Simulation summary

With DFT-HSE06, we obtain for nitrogen vacancy near the HfO2/GaN(0001) interface (3.5 Å into GaN from interface 2, N-face GaN (000-1) / HfO2, 4-fold Ga coordination) (remark: one site in one model; a metastable level; this method missed its lab check) a Franck–Condon (vertical) charge transition level, 0 → -1, above the GaN valence band edge of 3.86 eV, an E_relax after vertical transition (0 → -1) of 0.82 eV, a Franck–Condon (vertical) charge transition level, -1 → 0, above the GaN valence band edge of 2.17 eV, an E_relax after vertical transition (-1 → 0) of 0.87 eV and a mass-weighted structural difference between the equilibrium geometries in charge states 0 and -1 of 4.9 amu^½ Å.